Calculated properties

ScO2 (space group C2/m), +2.4% biaxial strain in the (001) plane, other dimensions held; DFT-PBEsol; hole effective mass (harmonic mean over directions): 1.811 m0; average in-plane stress (σxx + σyy)/2 (tensile > 0): 9.383 GPa
MgCr4 (space group I4/m, tetragonal); OFR2; atomic volume: 12.2 A^3/atom
Ag5Ti (space group P4/mmm, tetragonal); MACE-MPA-0 (machine-learned potential); heat of formation: 0.02 eV per atom
Zn3Pt2Ce (space group P6/mmm, hexagonal); DFT-PBEsol (remark: doubtful); N(E) within ~0.2 eV of EF: 1.409 states/eV per atom; largest on-site spin moment: 0.467 μB
Sn4Cu3Ag9 (space group Pm, monoclinic), (010)-plane biaxial strain: -1.5%; DFT-PBEsol (remark: doubtful); elastic strain energy: 3.898 meV atom⁻¹
Co3PtNi2 (space group P2/m); DFT-r2SCAN; N(E) within ~0.2 eV of EF: 0.734 states/eV per atom; spin polarization near the Fermi level: -61.02 %; largest on-site spin moment: 2.058 μB
BaLuP2O8 (space group P-3m1), -2% biaxial strain in the (0001) plane; DFT-r2SCAN; out-of-plane strain normal to (0001): 1.910 %
zinc tungstate (space group P2/c, monoclinic), pressurized to 5 GPa; DFT-HSE06; calculated lowest direct bandgap: 4.493 eV